Simulation summary

Q: What does DFT (PBEsol) give for W-site Ti at an edge dislocation with b ∥ ⟨100⟩ in W (wolfram) in Im-3m, No. 229 (Burgers vector ⟨100⟩, line along ⟨011⟩, glide plane (011), one defect per 8.9 Å of line)?
A: The distance between Ti and its closest neighboring atom at the core is 2.53 Å, the Löwdin charge on Ti at the dislocation core is 0.37 e, the lowest-energy site to core center distance is 1.7 Å and the excess Voronoi volume of its most stable site in the clean dislocation core is 24.5 %.

Q: What does DFT (r2SCAN) give for Ti_Ga at an (a+c)-type threading mixed dislocation in GaN (gallium mononitride) in P63mc, No. 186 (Burgers vector 1/3⟨11-23⟩, line along [0001], glide plane (1-100), lowest core structure found, one defect per 10.4 Å of line)?
A: The d_min(Ti–X) in bulk, X = any neighboring atom, charge state +1 is 1.93 Å and the Löwdin charge of Ti in the bulk, charge state +1 is 1.34 e.